According to LDA on r²SCAN+rVV10 geometries, a free-standing (0001) film of 6 cation layers cut from hexagonal (P-3m1) La2O3 (indexed on a 3.9 × 3.9 × 6.1 Å cell, 2×2 cell, bare, doped with 1 Hf for La and 1 N for O per 53 Å² cell, dopants in the outermost cation layer) (remark: the same calculation in r2SCAN+rVV10 missed its lab check; includes a lasting rearrangement of the host) has a segregation energy from the film's middle (negative if favorable) of -0.934 eV per Hf.